- SiGe [#44]: PBEsol lowest optical phonon at the zone centre (negative if imaginary) 96.17 cm⁻¹
- 1T-hafnium(IV) sulfide: r2SCAN+rVV10 lowest optical phonon at the zone centre (negative if imaginary) 158.8 cm⁻¹
- Ba3O2Se [#164]: GW (G0W0@PBE) theoretical smallest direct gap 3.062 eV
- Tl6SiGeF14 [#65], at 3 GPa: PBEsol theoretical band gap 3.35 eV